Simulation summary

Calculations on SnGa$_{2}$Au$_{2}$Mg (#134) with DFT (r2SCAN) yield a formation energy from the elements of -0.3 eV atom⁻¹. Calculations on Co$_{2}$CaB$_{2}$ (#139) with DFT (r2SCAN) yield a formation energy from the elements of -0.3 eV atom⁻¹. Calculations on WReNi2Ir2 (P21/m) with DFT (r2SCAN) yield a formation energy from the elements of -0.2 eV atom⁻¹. Calculations on Ca$_{2}$PoI$_{2}$ (#166) with rev-vdW-DF2 yield a formation energy from the elements of -1.6 eV atom⁻¹.